First-principles data

At the SevenNet-l3i5 (machine-learned potential) level, the (100) face of Cu1 Pt2 (space group Cmcm, orthorhombic) (film thickness 5.6 Å) shows a γ_surf of 1.59 J/m2.
At the r2SCAN level, the (112̄0) face of Al3 Nb1 Ti2 (space group P3̄m1, trigonal) (film thickness 6.8 Å) (remark: doubtful: it includes the strain energy of another functional's geometry) shows a γ_surf of 1.77 J/m2.
According to r2SCAN, the (110) surface of MoCu (space group P4/mmm) (9.0 Å film) has a γ_surf of 2.59 J/m2.
At the EAM (force field) level, the (100) face of Co1 Cu4 Pt2 (space group Immm, orthorhombic) (film thickness 6.7 Å) shows a γ_surf of 2.43 J/m2.
According to optPBE-vdW, the (100) surface of Ba2InO3F (space group P4/nmm) (10.4 Å film) (remark: doubtful: it includes the strain energy of another functional's geometry) has a γ_surf of 0.81 J/m2.
At the HSE06 level, the (111) surface of Pd3Ag (space group Pm-3m) (9.0 Å film) (remark: doubtful: it includes the strain energy of another functional's geometry) shows a γ_surf of 1.16 J/m2.
At the r2SCAN+D3(BJ) level, the (110) face of hafnium monosulfide (space group I4₁md, tetragonal) (film thickness 8.3 Å) shows a γ_surf of 2.03 J/m2.
According to r2SCAN, the (10-11) surface of Nb10Ge7 (space group P-31m) (8.4 Å film) has a γ_surf of 1.89 J/m2.
According to mBEEF, the (010) face of As1 Ge1 N1 Sr2 (space group P2₁/m, monoclinic) (film thickness 5.9 Å) (remark: doubtful: it includes the strain energy of another functional's geometry) has a γ_surf of 0.49 J/m2.
According to LDA, the (101) face of mercury sulfide (space group P4₂/mnm, tetragonal) (film thickness 14.4 Å) (remark: doubtful: it includes the strain energy of another functional's geometry) has a γ_surf of 0.44 J/m2.
According to r2SCAN+SOC, the (010) surface of Ti2Te3 (space group C2/m) (3.7 Å film) (remark: doubtful: it includes the strain energy of another functional's geometry) has a γ_surf of 0.41 J/m2.
At the r2SCAN level, the (101̄1) face of Au2 Ca4 Ge1 (space group R3̄m, rhombohedral) (film thickness 8.6 Å) shows a γ_surf of 0.72 J/m2.
According to HSE06, the (110) face of Al2 Cu1 Pd1 (space group Fm3̄m, cubic) (film thickness 12.7 Å) (remark: doubtful: it includes the strain energy of another functional's geometry) has a γ_surf of 1.19 J/m2.
According to r2SCAN, the (111) surface of L12 AgCu3 (space group Pm-3m) (6.4 Å film) (remark: doubtful: the k-mesh, or the interpolation on it, may be too coarse) has a γ_surf of 1.33 J/m2.
At the HSE06 level, the (001) face of C3 Hf1 Zr2 (space group I4/mmm, tetragonal) (film thickness 13.9 Å) (remark: doubtful: it includes the strain energy of another functional's geometry) shows a γ_surf of 1.69 J/m2.
At the HSE06 level, the (11-20) surface of Ta3TiC4 (space group R-3m) (6.2 Å film) (remark: doubtful: it includes the strain energy of another functional's geometry) shows a γ_surf of 3.77 J/m2.
According to PBEsol, the (110) face of Nb1 Si6 W2 (space group I4/mmm, tetragonal) (film thickness 6.8 Å) has a γ_surf of 2.45 J/m2.
According to PBEsol, the (100) face of Co1 Eu1 Ge3 (space group I4mm, tetragonal) (film thickness 4.2 Å) has a γ_surf of 1.21 J/m2.
At the PET-OMat-S (machine-learned potential) level, the (100) face of Ag6 Pd2 Pt1 (space group C2/m, monoclinic) (film thickness 8.4 Å) shows a γ_surf of 1.10 J/m2.
According to vdW-DF3-opt2, the (100) surface of ZrTaSi (space group P4/nmm) (7.6 Å film) (remark: doubtful: it includes the strain energy of another functional's geometry) has a γ_surf of 2.66 J/m2.
At the MS2 level, the (112̄0) face of Ba1 K1 Sb1 (space group P6₃/mmc, hexagonal) (film thickness 8.9 Å) (remark: doubtful: it includes the strain energy of another functional's geometry) shows a γ_surf of 0.46 J/m2.
At the PBEsol level, the (110) face of Pd3 Ti4 V1 (space group P4/mmm, tetragonal) (film thickness 8.1 Å) shows a γ_surf of 2.10 J/m2.
At the PBEsol level, the (110) face of Au1 Ba2 Ge1 Ir1 (space group P4/nmm, tetragonal) (film thickness 4.3 Å) shows a γ_surf of 0.70 J/m2.
According to MACE-MPA-0 (machine-learned potential), the (112̄0) face of Co2 Mo1 Si3 (space group R3m, rhombohedral) (film thickness 9.5 Å) has a γ_surf of 1.84 J/m2.
At the r2SCAN level, the (110) surface of HfAg4Zn5 (space group P4/mmm) (8.7 Å film) shows a γ_surf of 1.18 J/m2.
According to PBEsol, the (112̄0) face of C4 Hf2 Si1 Ti1 (space group P3m1, trigonal) (film thickness 5.1 Å) has a γ_surf of 1.87 J/m2.
According to SevenNet-l3i5 (machine-learned potential), the (101) face of Co1 P1 Ta4 (space group P4/mcc, tetragonal) (film thickness 5.7 Å) has a γ_surf of 2.13 J/m2.
According to MS-PBEl, the (11-20) surface of SrAu2Cu (space group R-3m) (11.1 Å film) (remark: doubtful: it includes the strain energy of another functional's geometry) has a γ_surf of 0.79 J/m2.
According to r2SCAN, the (001) surface of Zr4TaN4 (space group I4/m) (9.2 Å film) has a γ_surf of 1.68 J/m2.
At the HSE06 level, the (001) surface of ZrIr2Si (space group Cmcm) (10.3 Å film) (remark: doubtful: it includes the strain energy of another functional's geometry) shows a γ_surf of 2.87 J/m2.
According to r2SCAN, the (100) surface of ZrCoGe (space group P4/nmm) (13.3 Å film) has a γ_surf of 2.13 J/m2.
At the PBEsol level, the (010) face of C1 Si5 Sn2 (space group Cm, monoclinic) (film thickness 9.6 Å) shows a γ_surf of 1.17 J/m2.